1. amorphous InGaZnO4, Ga atom (bonded to 4 O; 3.07 Å from the defect) at interstitial H (charge -1; as H on metal; nearest metals Ga at 1.7 Å, Zn at 1.7 Å, Zn at 2.8 Å, Ga at 3.1 Å and Zn at 3.2 Å): DFT-r2SCAN (remark: not checked against measurements; a learned potential made the glass; usually not the lowest form at this charge; without the cell's charged background, about 0.2 eV higher per unit of positive charge; with the core hole its sign may differ) initial-state Ga 1s binding-energy shift (relative to its element's mean in the defect-free film) -0.43 eV, initial-state Ga 1s binding-energy shift (relative to the same atom without the defect) -0.01 eV